First-principles data

YZnPS, free-standing 2D crystal
functional: r2SCAN meta-GGA
calculated widest gap near the Fermi level: 1.461 eV
calculated gap between filled and empty levels: 1.461 eV

copper germanium sulfide (Cu2GeS3) in Imm2, Cl(S) center (next to 3 Cu and 1 Ge), 1 in 15
functional: DFT-LDA
remark: doubtful: it includes the strain energy of another functional's geometry
substitution energy: 0.50 eV